Simulation summary

We ran GGA-PBEsol on Zr₃TaSi₂(110) (space group Fmm2, orthorhombic) (6.8 Å film) and found that its E_surf is 2.43 J/m2.